Computed values

When Ca3Ni8In (space group R3m) is calculated with PET-OMat-S (machine-learned potential) (remark: without LO-TO splitting), the highest Γ-point phonon frequency is 261 cm^-1.